First-principles data

formula, symmetry, case, theory, remark, calculated band gap [eV]
Na2SnI3Cl, Amm2, -, HSE06, -, 2.88
CuC4N2H4Cl2, "C2/m, monoclinic", "two-dimensional (2D) nanosheet, 2 layers", r2SCAN+D3(BJ), -, 1.19
Pb4SSe2Te, "P4/mmm, tetragonal", "(110)-oriented surface, 6.2 Å film", HSE06, -, 1.50
V2Ti2O7, "P-1, triclinic", -, HSEsol, "doubtful: the run may have ended in a false, metastable or unconverged electronic or spin state", 1.51